Zn8Te7Se (space group F-43m) / r²SCAN+rVV10 / shear elastic modulus 26 GPa / Young's modulus E 66 GPa
B2 YZn / r2SCAN meta-GGA / shear elastic modulus 38 GPa / Young's modulus E 96 GPa
barium cuprate (BaCuO2) (space group Cmcm) / r2SCAN meta-GGA / shear elastic modulus 37 GPa / Young's modulus E 96 GPa
BaMg2(AsO4)2 (space group R-3) / r2SCAN meta-GGA / shear elastic modulus 47 GPa / Young's modulus E 114 GPa
As2TeSe6 (space group C2/m) / r²SCAN+D4 / shear elastic modulus 16 GPa / Young's modulus E 41 GPa
Tb5SnTe4 (space group I4/m) / r²SCAN+rVV10 / shear elastic modulus 35 GPa / Young's modulus E 89 GPa
LiY2Zn16 (space group R3m) / r²SCAN+rVV10 / shear elastic modulus 57 GPa / Young's modulus E 142 GPa
LiV4O10 (space group P1) / r²SCAN+U / shear elastic modulus 20 GPa / Young's modulus E 48 GPa